DFT results

[r²SCAN] monoclinic AlGaPSb [Cc] (remark: doubtful): mean electron mass = 0.42 electron masses
[mTASK] trigonal Ag3AlGa2Se6 [P31m]: mean electron mass = 0.31 electron masses
[vdW-DF-cx] CaMgY4O8 [Amm2]: mean electron mass = 0.89 electron masses
[PBEsol] tetragonal K2NiBr5 [I4mm] (remark: doubtful: the gap is so narrow that the bands may be inverted): mean electron mass = 1.05 electron masses
[rVV10] rhombohedral Li2ZrI6 [R-3]: mean electron mass = 1.58 electron masses
[mBEEF] orthorhombic BaCa3SbTe2Cl [Immm] (remark: doubtful): mean electron mass = 0.47 electron masses
[PBEsol] trigonal In2Al4P3As3 [P3m1]: mean electron mass = 0.32 electron masses
[rVV10] trigonal AlGeTe3 [P-31m]: mean electron mass = 0.08 electron masses
[LDA+SOC] NaLiTe [F-43m]: mean electron mass = 0.22 electron masses
[SCAN+rVV10] rhombohedral BaLaNO [R3m]: mean electron mass = 0.66 electron masses
[SG4] hexagonal BaPdO3 [P6322] (remark: doubtful): mean electron mass = 1.91 electron masses
[r²SCAN] monoclinic Ge3Se2Te [P21/m] (remark: doubtful): mean electron mass = 0.11 electron masses
[r²SCAN] tetragonal Na2TlPSe4 [I-42m]: mean electron mass = 2.37 electron masses
[optB86b-vdW] YTaN2O [Ima2]: mean electron mass = 0.47 electron masses
[LDA] trigonal CsKAsH [P3m1] (remark: doubtful: it relaxed to a cell whose proportions differ from the given one's by over 8%): mean electron mass = 0.25 electron masses
[PBEsol] ScSi2NbO8 [I-4] (remark: doubtful): mean electron mass = 9.19 electron masses
[HISS+SOC] rhombohedral Ga3AlP3Sb [R3m]: mean electron mass = 0.17 electron masses
[OFR2] orthorhombic Na2PdF3Br [Amm2] (remark: doubtful: the gap is so narrow that the bands may be inverted): mean electron mass = 0.82 electron masses
[r²SCAN] tetragonal Pt4SeS3 [I-42m]: mean electron mass = 0.96 electron masses
[r²SCAN] monoclinic In3Al2GaN6 [C2/m] (remark: doubtful): mean electron mass = 0.31 electron masses
[mTASK] Ca3ZnO4 [Cmmm]: mean electron mass = 0.42 electron masses
[HSE12s+SOC] orthorhombic K2Ag2TiS4 [C222]: mean electron mass = 0.83 electron masses
[HSE06] monoclinic Ag2MgSnS3Se [Cm]: mean electron mass = 0.20 electron masses
[rSCAN] triclinic Se5S3 [P1] (remark: doubtful): mean electron mass = 0.94 electron masses
[PBEsol] rhombohedral Ge2AlTaO6 [R-3m]: mean electron mass = 0.49 electron masses
[LDA] tetragonal SrCaZr2N4 [P4mm] (remark: doubtful): mean electron mass = 0.30 electron masses
[WC] tetragonal Ag2SeI4 [I4/m]: mean electron mass = 0.52 electron masses
[LDA] rhombohedral Zn2Cd3S3Se2 [R3m]: mean electron mass = 0.09 electron masses
[TASK] tetragonal NaCl2F [P4/mmm]: mean electron mass = 0.70 electron masses
[r²SCAN] Rb4AuCl3 [Cmmm] (remark: doubtful): mean electron mass = 0.87 electron masses
[GAM] rhombohedral CdInPSe [R3m]: mean electron mass = 0.06 electron masses
[SCAN] tetragonal Ca2OTe [P4/nmm]: mean electron mass = 0.36 electron masses